Simulation summary

| Compound | Case | Method | Remark | Result |
|---|---|---|---|---|
| tetragonal PbTi0.667Zr0.333O3 with a 180° domain wall parallel to (100) | one random arrangement of 180 sites | r2SCAN on r2SCAN+rVV10 geometries | not checked against measurements; the walls aren't all flat | wall energy 150 mJ/m² |
| w-CdS with a 180° domain wall on (21-30) | an IDB* with a kink every 2½ cells, whose step moves those kinks | LDA on r2SCAN+rVV10 geometries | not checked against measurements | wall energy 140.9 mJ/m²; barrier for the whole wall to move one step 73.3 mJ/m² |
| (11-20)-oriented 180° wall in LiNbO3 (R3c) | the Y wall, at +2% biaxial strain across the polar axis | LDA on r2SCAN+rVV10 geometries | not checked against measurements | wall energy 105.3 mJ/m²; barrier for the whole wall to move one step 34.6 mJ/m² |
| w-SiC with a 180° domain wall on (31-40) | an IDB* with a kink every 3½ cells, whose step moves those kinks | LDA on r2SCAN+rVV10 geometries | not checked against measurements | wall energy 546.4 mJ/m²; barrier for the whole wall to move one step 269.2 mJ/m² |
| the 180° domain wall on (110) in polar orthorhombic (Pca21) HfO2 | with the tetragonal pattern kept and the polar layers shifted by half a cell | LDA on r2SCAN+rVV10 geometries | not checked against measurements | wall energy 471.1 mJ/m²; barrier for the whole wall to move one step (with oxygen staying in its cation tetrahedron) 44.5 mJ/m² |
| (10-10)-oriented 180° wall in LiTaO3 (R3c) | the X wall, at -3% biaxial strain across the polar axis | r2SCAN+rVV10 | not checked against measurements; the cell's two walls differ | wall energy 119.8 mJ/m²; barrier for the whole wall to move one step 32.0 mJ/m²; field that removes the barrier for the whole wall to move at 0 K 6.9 MV/cm |
| 180° domain wall on (010) in polar orthorhombic (Pca21) Hf0.986Si0.014O2 | with the tetragonal pattern kept and the polar layers in register, one random arrangement of 216 sites | HSE06 on r2SCAN+rVV10 geometries | not checked against measurements; the walls aren't all flat; a lower form on the path isn't counted | wall energy 284 mJ/m² |
| w-Al0.500Mg0.250Hf0.250N with a 180° domain wall on (10-10) | the zigzag inversion boundary IDB*, one random arrangement of 216 sites | r2SCAN+rVV10 | not checked against measurements | wall energy 162 mJ/m²; mean barrier for the wall to move one step, held flat 225 mJ/m² |
| w-Ga0.685Sc0.315N with a 180° domain wall on (21-30) | an IDB* with a kink every 2½ cells, whose step moves those kinks, one random arrangement of 216 sites | r2SCAN+rVV10 | not checked against measurements | wall energy 259 mJ/m² |
| w-Al0.833Zn0.083Hf0.083N with a 180° domain wall on (10-10) | the zigzag inversion boundary IDB*, one random arrangement of 216 sites | HSE06 on r2SCAN+rVV10 geometries | not checked against measurements | wall energy 205 mJ/m²; mean barrier for the wall to move one step, held flat 360 mJ/m² |
| the 180° domain wall on (11-20) in wurtzite BN | the armchair inversion boundary, at +2% biaxial strain across the polar axis | r2SCAN meta-GGA | not checked against measurements | wall energy 845 mJ/m²; barrier for the whole wall to move one step 943.9 mJ/m²; change in polarization across the wall 413.5 μC/cm² |
| 180° domain wall on (010) in polar orthorhombic (Pca21) ZrO2 | with the tetragonal pattern reversed and the polar layers in register, which is locally Pbca, at +1% biaxial strain across the polar axis | r2SCAN meta-GGA | not checked against measurements | wall energy 13.7 mJ/m²; barrier for the whole wall to move one step (with oxygen staying in its cation tetrahedron) 518.5 mJ/m²; change in polarization across the wall (with oxygen staying in its cation tetrahedron) 94.6 μC/cm² |
| w-BeO with a 180° domain wall on (31-40) | an IDB* with a kink every 3½ cells, whose step moves those kinks | GGA-PBEsol | not checked against measurements | wall energy 245.9 mJ/m²; barrier for the whole wall to move one step 135.6 mJ/m²; change in polarization across the wall 247.4 μC/cm² |
| w-Al0.574Zn0.213Ti0.213N with a 180° domain wall on (10-10) | the zigzag inversion boundary IDB*, one random arrangement of 216 sites | PBEsol on r2SCAN+rVV10 geometries | not checked against measurements | wall energy 195 mJ/m² |
| w-Al0.741Mg0.130Ti0.130N with a 180° domain wall on (10-10) | the zigzag inversion boundary IDB*, one random arrangement of 216 sites | LDA on r2SCAN+rVV10 geometries | not checked against measurements | wall energy 190 mJ/m²; mean barrier for the wall to move one step, held flat 355 mJ/m² |
| w-Al0.917Gd0.083N with a 180° domain wall on (11-20) | the armchair inversion boundary, one random arrangement of 240 sites | HSE06 on r2SCAN+rVV10 geometries | not checked against measurements | wall energy 235 mJ/m²; mean barrier for the wall to move one step, held flat 273 mJ/m² |
| w-CuI with a 180° domain wall on (11-20) | the armchair inversion boundary | LDA on r2SCAN+rVV10 geometries | not checked against measurements; a lower form on the path isn't counted | wall energy 26.9 mJ/m²; barrier for the whole wall to move one step 84.0 mJ/m² |
| the 180° domain wall on (010) in polar orthorhombic (Pca21) Hf0.75Zr0.25O2 | with the tetragonal pattern reversed and the polar layers in register, which is locally Pbca, cations ordered with one Zr in each 12-atom cell | r2SCAN+rVV10 | not checked against measurements | wall energy -34.4 mJ/m²; barrier for the whole wall to move one step (with oxygen crossing the cation plane) 238.8 mJ/m²; field that removes the barrier for the whole wall to move at 0 K (with oxygen crossing the cation plane) 13 MV/cm; change in polarization across the wall (with oxygen crossing the cation plane) 135.1 μC/cm²; expansion across the wall -3 pm |
| the 180° domain wall on (100) in tetragonal PbTiO3 | at -1% biaxial strain across the polar axis | LDA on r2SCAN+rVV10 geometries | not checked against measurements | wall energy 276.8 mJ/m² |
| 180° domain wall on (010) in polar orthorhombic (Pca21) Hf0.125Zr0.875O2 | with the tetragonal pattern reversed and the polar layers in register, which is locally Pbca, one random arrangement of 168 sites | LDA on r2SCAN+rVV10 geometries | not checked against measurements | wall energy -25 mJ/m²; mean barrier for the wall to move one step, held flat (with oxygen crossing the cation plane) 224 mJ/m² |
| the 180° domain wall on (010) in polar orthorhombic (Pca21) Hf0.929Ce0.071O2 | with the tetragonal pattern reversed and the polar layers in register, which is locally Pbca, one random arrangement of 168 sites | r2SCAN+rVV10 | not checked against measurements | wall energy -42 mJ/m²; mean barrier for the wall to move one step, held flat (with oxygen crossing the cation plane) 270 mJ/m² |
| 180° domain wall on (110) in polar orthorhombic (Pca21) Hf0.5Zr0.5O2 | a twin that exchanges a and b, by the operation (b,-a,-c), cations ordered in planes that alternate along c | r2SCAN meta-GGA | not checked against measurements; the cell's two walls differ | wall energy 509.1 mJ/m²; barrier for the whole wall to move one step (with oxygen staying in its cation tetrahedron) 96.7 mJ/m² |
| w-MgTe with a 180° domain wall on (11-20) | the armchair inversion boundary, at +3% biaxial strain across the polar axis | r2SCAN meta-GGA | not checked against measurements | wall energy 57.1 mJ/m²; barrier for the whole wall to move one step 67.2 mJ/m²; change in polarization across the wall 79.7 μC/cm² |
| the 180° domain wall on (21-30) in wurtzite Ga0.935Sc0.065N | an IDB* with a kink every 2½ cells, whose step moves those kinks, one random arrangement of 216 sites | PBEsol on r2SCAN+rVV10 geometries | not checked against measurements | wall energy 313 mJ/m² |